Simulation summary

crystal & space group & method & result \\
\hline
Hf$_2$Zn & I4/mmm, tetragonal & DFT (r2SCAN) & plasma frequency along the a axis 4.8 eV; plasma energy along the c axis 3.3 eV \\
CaCu5-type YCu$_5$ & - & DFT (r2SCAN) & Drude plasma energy 6.1 eV; root-mean-square Fermi velocity 0.71 ×10⁶ m/s; DOS at E$_F$ summed over both spin channels 0.41 per eV per atom; total e–ph coupling constant 0.25; transport electron-phonon coupling constant 0.27; phonon energy ħω where cumulative λ$_{tr}$(ω) reaches λ$_{tr}$/2 13 meV \\
Ni3In2Se2 & R-3m & DFT (r2SCAN) & Drude plasma energy 3.2 eV; root-mean-square Fermi velocity 0.35 ×10⁶ m/s; ω$_{log}$ 13 meV; λ-weighted rms phonon frequency √⟨ω²⟩ 17 meV; λ⟨(ħω)²⟩ 94 meV²; phonon energy at 50% of the integrated e-ph coupling strength λ 11 meV \\
DyRhIn$_5$ & P4/mmm, tetragonal & DFT (r2SCAN) & Drude plasma energy 4.9 eV; root-mean-square Fermi velocity 0.82 ×10⁶ m/s; DOS at E$_F$ summed over both spin channels 0.31 per eV per atom; total e–ph coupling constant 0.31; transport electron-phonon coupling constant 0.31; phonon energy ħω where cumulative λ$_{tr}$(ω) reaches λ$_{tr}$/2 11 meV \\